DFT results

Task: estimate the r2SCAN+rVV10 shifted to the HSE06 gap result for C₆H₉GdO₉ (P2₁).
Answer: zero-frequency electronic refractive index 1.60, clamped-ion dielectric permittivity ε(∞) 2.55, optical constant n at 589 nm 1.61, birefringence Δn at long wavelengths 0.039, birefringence value (Δn) at λ = 589 nm 0.041 and V-number 67

Q: What does r2SCAN+rVV10 shifted to the HSE06 gap give for Cs₃Dy₂ScTe₆ (C2/m)?
A: The zero-frequency electronic refractive index is 2.51, the clamped-ion dielectric permittivity ε(∞) is 6.29, the optical constant n at 589 nm is 2.83, the birefringence Δn at long wavelengths is 0.129, the birefringence value (Δn) at λ = 589 nm is 0.264 and the optical absorption edge at 1 μm⁻¹ (direct transitions only) is 2.58 eV.

Task: estimate the r2SCAN+rVV10 shifted to the HSE06 gap result for KNaCeBr₆ (P4₂nm).
Answer: zero-frequency electronic refractive index 1.83, clamped-ion dielectric permittivity ε(∞) 3.34, optical constant n at 589 nm 1.96, birefringence Δn at long wavelengths 0.015, birefringence value (Δn) at λ = 589 nm 0.010 and optical absorption edge at 1 μm⁻¹ (direct transitions only) 2.49 eV

Task: estimate the r2SCAN+U shifted to the HSE06 gap result for Mn₂ScO₄ (Imma).
Answer: zero-frequency electronic refractive index 2.13, clamped-ion dielectric permittivity ε(∞) 4.53, optical constant n at 589 nm 2.33, birefringence Δn at long wavelengths 0.176, birefringence value (Δn) at λ = 589 nm 0.122 and optical absorption edge at 1 μm⁻¹ (direct transitions only) 2.36 eV